Calculated properties

Within GAM, a neutral aluminum vacancy defect (site 1 of 4) in Ga4Al4As7Sb in Cm (32-atom cell, from the pure elements) (remark: doubtful) is found to have a defect formation enthalpy ΔH_f of 2.07 eV.

Within HSE06, neutral interstitial lanthanum in MgLa14Bi in P4/mmm (32-atom cell, from the pure elements) (remark: doubtful: it includes the strain energy of another functional's geometry) is found to have a defect formation enthalpy ΔH_f of 1.19 eV.

A neutral antimony vacancy defect in Ag6InSb in P4/mmm (32-atom cell, from the pure elements) was studied in r2SCAN, where its defect formation enthalpy ΔH_f equals 0.72 eV.

Within PBEsol, a neutral antimony-on-gallium antisite defect (site 1 of 3) in In4Ga3Sb7 in Cm (42-atom cell, from the pure elements) is found to have a defect formation enthalpy ΔH_f of 1.24 eV.

Within PBEsol, a neutral vanadium vacancy defect in V4PS8 in F-43m (26-atom cell, from the pure elements) is found to have a defect formation enthalpy ΔH_f of 2.95 eV.

Within r2SCAN+SOC, a neutral hafnium vacancy defect (site 1 of 2) in Hf2Zr2MoC5 in R3m (30-atom cell, from the pure elements) (remark: doubtful: it includes the strain energy of another functional's geometry) is found to have a defect formation enthalpy ΔH_f of 9.53 eV.

A neutral iridium vacancy defect in IrPd3 in I4/mmm (32-atom cell, Ir-rich) was studied in r2SCAN, where its defect formation enthalpy ΔH_f equals 0.41 eV.

A neutral arsenic vacancy defect (site 1 of 4) in In3PAs2 in P3m1 (48-atom cell, from the pure elements) was studied in SevenNet-0+D3(BJ) (machine-learned potential), where its defect formation enthalpy ΔH_f equals 1.37 eV.

A neutral N vacancy (site 3 of 3) in Hf5TiN5 in C2/m (33-atom cell, from the pure elements) was studied in r2SCAN+SOC (remark: doubtful: it includes the strain energy of another functional's geometry), where its defect formation enthalpy ΔH_f equals 3.85 eV.

Neutral interstitial gold in NaAuPbSe2 in P-1 (30-atom cell, from the pure elements) was studied in BLYP (remark: doubtful: it includes the strain energy of another functional's geometry), where its defect formation enthalpy ΔH_f equals 2.13 eV.

A neutral In vacancy in CaZnIn in Pnma (24-atom cell, from the pure elements) was studied in MS-B86bl (remark: doubtful: it includes the strain energy of another functional's geometry), where its defect formation enthalpy ΔH_f equals 1.55 eV.

Neutral interstitial mercury in MgCd6HgTe8 in P1 (32-atom cell, from the pure elements) was studied in PET-OMAD-S (machine-learned potential), where its defect formation enthalpy ΔH_f equals 1.15 eV.

Within rVV10, a neutral selenium vacancy defect (next to 2 Ti and 1 Zr) in ordered Zr0.5Ti0.5Se2 in C2/m (36-atom cell, from the pure elements) is found to have a defect formation enthalpy ΔH_f of 1.83 eV.

A neutral lead vacancy defect (site 1 of 2) in NaScPb2O6 in R3 (30-atom cell, from the pure elements) was studied in LDA (remark: doubtful: it includes the strain energy of another functional's geometry), where its defect formation enthalpy ΔH_f equals 8.42 eV.

A neutral In interstitial in YInSe3 in R-3 (30-atom cell, from the pure elements) was studied in r2SCAN+D3(BJ), where its defect formation enthalpy ΔH_f equals 1.29 eV.

Neutral interstitial rhodium in Mg2RhAl4Ge2 in C2/m (36-atom cell, from the pure elements) was studied in r2SCAN, where its defect formation enthalpy ΔH_f equals -1.46 eV.

A neutral chromium-on-titanium antisite defect in TiCr2Mn in F-43m (32-atom cell, from the pure elements) was studied in PBEsol, where its defect formation enthalpy ΔH_f equals 0.25 eV.

Within PBEsol, a neutral P vacancy in zinc-blende InP in F-43m (32-atom cell, In-rich) is found to have a defect formation enthalpy ΔH_f of 2.28 eV.

A neutral nitrogen vacancy defect in Zr4GaSnN2 in P-6m2 (32-atom cell, from the pure elements) was studied in SevenNet-l3i5 (machine-learned potential), where its defect formation enthalpy ΔH_f equals 3.84 eV.

Within HSE06, a neutral interstitial lithium atom in In2Al3As4Sb in I-4m2 (30-atom cell, from the pure elements) (remark: doubtful: it includes the strain energy of another functional's geometry) is found to have a defect formation enthalpy ΔH_f of 0.51 eV.

A neutral Al vacancy (site 3 of 9) in InAl9Sb10 in P1 (40-atom cell, from the pure elements) was studied in r2SCAN (remark: doubtful), where its defect formation enthalpy ΔH_f equals 2.91 eV.

Within MACE-MPA-0 (machine-learned potential), a neutral Sn vacancy in Ba3Sn2BiO9 in P-3m1 (30-atom cell, from the pure elements) is found to have a defect formation enthalpy ΔH_f of 7.90 eV.

A neutral O vacancy (site 2 of 3) in Sc6O5 in C2/m (33-atom cell, O-rich) was studied in MACE-MPA-0 (machine-learned potential), where its defect formation enthalpy ΔH_f equals 6.03 eV.

A neutral Cr interstitial in CuCrS2 in R3m (28-atom cell, from the pure elements) was studied in r2SCAN (remark: doubtful: it includes the strain energy of another functional's geometry), where its defect formation enthalpy ΔH_f equals 1.90 eV.

A neutral Ca vacancy in CaLaRh4In2 in P-6m2 (32-atom cell, from the pure elements) was studied in HSE06 (remark: doubtful: it includes the strain energy of another functional's geometry), where its defect formation enthalpy ΔH_f equals 4.15 eV.

A neutral Mn vacancy in MnCo7 in P4/mmm (32-atom cell, Co-rich) was studied in r2SCAN (remark: doubtful), where its defect formation enthalpy ΔH_f equals 1.88 eV.

Within PET-MAD-S 1.6 (machine-learned potential), a neutral silicon vacancy defect (next to 2 Co, 4 Ni and 3 Pt) in CoPt4Ni3Si4 in Pm (24-atom cell, from the pure elements) is found to have a defect formation enthalpy ΔH_f of 2.42 eV.

Within PBEsol, a neutral O interstitial in Fe3Al in Fm-3m (32-atom cell, Al-rich) is found to have a defect formation enthalpy ΔH_f of -0.72 eV.

A neutral tellurium-on-mercury antisite defect (next to 1 Se and 3 Te) in Cd4Hg2SeTe5 in P3m1 (36-atom cell, from the pure elements) was studied in HSE06, where its defect formation enthalpy ΔH_f equals 1.91 eV.

Within SCAN+rVV10, a neutral iodine vacancy defect (5-fold site) in monoclinic cesium tetraiodocadmate in P2_1/m (28-atom cell, from the pure elements) (remark: doubtful: it includes the strain energy of another functional's geometry) is found to have a defect formation enthalpy ΔH_f of 3.19 eV.

Within r2SCAN, a neutral selenium-on-sulfur antisite defect (site 2 of 2) in ordered PbS0.75Se0.25 in R-3m (32-atom cell, from the pure elements) is found to have a defect formation enthalpy ΔH_f of 0.06 eV.

A neutral lead-on-selenium antisite defect (site 3 of 4) in MgPb7Se8 in P-1 (32-atom cell, from the pure elements) was studied in HSE06 (remark: doubtful: it includes the strain energy of another functional's geometry), where its defect formation enthalpy ΔH_f equals 3.32 eV.